First-principles data

CaNb6Sn6 (P6/mmm) by r²SCAN -> ε″ (interband, 3 eV) 15, ε″ (interband, 5 eV) 12